crystal; system; method; remark; result
(0001) face of beta-Si3N4 carrying 6.0 NH2 and 6.0 NH groups per square nanometer; etch step (*N)2(*NH)SiBr + HF(g) + H2O(g) → (*N)2SiBrF···*NH2 + H2O(g) (HF adding across the Si-N back bond (to *NH), with H2O as the proton's relay), 1.50 nm² cell; HSE06-D3(BJ)//r2SCAN+rVV10; -; "calculated HOMO–LUMO gap of the thin slab before the step, including surface states 4.42 eV; highest occupied level of the slab relative to the vacuum level before reaction -5.16 eV; lowest unoccupied level of the slab relative to the vacuum level before reaction -0.74 eV"
gas-phase reaction Nb2(CH3O)10 → 2 Nb(CH3O)5; -; RPBE//PBE0-D3(BJ); not checked against measurements; reaction enthalpy for dissociation at 298 K -2.5 kJ mol⁻¹
amorphous-phase InGaZnO4; "O atom (bonded to 1 In, 1 Ga and 1 Zn; 2.65 Å from the defect) at interstitial H (charge -1; as H on metal; nearest metals Ga at 1.8 Å, In at 2.0 Å, Zn at 2.3 Å, Ga at 2.9 Å and In at 3.2 Å)"; LAK on r2SCAN geometries; "such values missed their lab check; a learned potential made the glass; usually not the lowest form at this charge; includes a lasting rearrangement of the glass"; C_Q (e²qQ/h) of ¹⁷O 5.10 MHz
amorphous SiO2 with 4.1×10¹⁴ OH/cm²; "tricarbonyl(trimethylenemethane)ruthenium adsorbed on a full inhibitor layer of (dimethylamino)trimethylsilane (bound by SiMe3(NMe2) + H* → SiC3H9* + C2H7N; 2.8 per nm²), less one molecule per cell,, 1.45 nm² cell"; rev-vdW-DF2//r2SCAN+rVV10; "not checked against measurements; one patch of a glass that a learned potential made; the slab has a lower form"; energy change on adsorption of the intact molecule (negative if bound) -0.52 eV